Calculated properties

LAK on r²SCAN geometries run on amorphous form of InGaZnO4, O atom (bonded to 2 In and 2 Ga; 3.88 Å from the defect) at interstitial H (charge -1; as H on metal; nearest metals In at 1.8 Å, Zn at 2.0 Å, Ga at 2.9 Å, Ga at 3.0 Å and Ga at 3.2 Å) (remark: such values missed their lab check; a learned potential made the glass; usually not the lowest form at this charge; includes a lasting rearrangement of the glass) finished: quadrupole coupling C_Q of ¹⁷O = 2.31 MHz